- NbNi2Te3 (P21/m, monoclinic): r2SCAN+rVV10 mean atomic volume 22.8 Å³/atom
- SrNi(PO4)2 (C2/m, monoclinic): r2SCAN+U me* 2.50 m0
- HfVIr (Imma): r²SCAN spectral reflectance R(λ) at 450 nm 56 %, spectral reflectance R(λ) at 550 nm 57 %, spectral reflectance R(λ) at 633 nm 58 %, spectral reflectance R(λ) at 650 nm 58 %
- MnGeSe3 (R-3, rhombohedral): r2SCAN+rVV10 net magnetic moment μ 0.80 μB/atom